Compound	System	Functional	Distance from the C atom to its nearest neighbour, O (charge -3) [Å]	Displacement of the C atom from the lattice site (charge -3) [Å]
rhombohedral perovskite lanthanum aluminium oxide	substitutional C impurity at the La site	HSE06	1.60	1.28